Calculated properties

With Ziman's formula (on r2SCAN's electron-phonon coupling, with PBEsol's spin-orbit correction), we obtain for VW3 (space group Fm-3m) a temperature coefficient of the phonon-limited resistivity at 300 K (r2SCAN, with any spin-orbit correction) of 0.386 % per K. With Boltzmann equation in r2SCAN, we obtain for chalcopyrite ZnSiAs2 (space group I-42d) a proportion of κ_L due to wave-like phonon tunnelling at 300 K (Boltzmann equation, r2SCAN) of 0.72 %, a κ_L anisotropy (max/min) at 300 K from the r²SCAN phonon BTE of 1.08, a lowest principal lattice thermal conductivity at 300 K from the phonon Boltzmann equation with r2SCAN force constants of 20.90 W/m-K, a r2SCAN average phonon linewidth-to-frequency ratio at 300 K of 0.5 % and an orientation-averaged phonon thermal conductivity at 300 K from r²SCAN Boltzmann transport calculations of 22.01 W/m-K. Experimentally, ZnSiAs2 (I-42d) has a thermal conductivity of 0.14 W/(cm K) (300 K). With Boltzmann equation in r2SCAN+U, with Ca's mass set to 20, we obtain for Ca1 O5 V2 (space group Pmmn) (temperature: 300, mass of: Ca, mass: 20.0) (remark: without scattering by spins) a κ_l,avg (300 K, BTE, r2SCAN+U, mass of one element modified) of 7.01 W/m-K, a lattice thermal conductivity along the most conductive direction at 300 K from the Boltzmann transport equation (r2SCAN+U, atomic mass of one element changed) of 9.19 W/m-K, a r2SCAN+U BTE phonon thermal conductivity κ_ph in the direction of poorest heat conduction at 300 K, with one element's atomic mass changed of 4.74 W/m-K, a ratio of highest to lowest directional lattice thermal conductivity at 300 K from the Boltzmann transport equation with r2SCAN+U and a modified atomic mass for one element of 1.94, an average κ_L without isotope scattering at 300 K (r2SCAN+U BTE, one element's mass changed) of 7.04 W/m-K and a κ_L along a at 300 K (r2SCAN+U BTE, one element's mass changed) of 7.09 W/m-K. Calculations on chalcopyrite CuGaTe2 (space group I-42d) with r2SCAN, at 300 K with vibrations yield a phonon-corrected volume V at 300 K from the r2SCAN meta-GGA of 27.61 Å³/atom.